Computed values

RPBE on r2SCAN geometries run on Ta2C (P-3m1), Ti migration by the vacancy mechanism, on Ta's site, paired with a vacancy of Ta (remark: the same calculation in r2SCAN missed its lab check) finished: activation energy of diffusion at a fixed vacancy concentration = 3.13 eV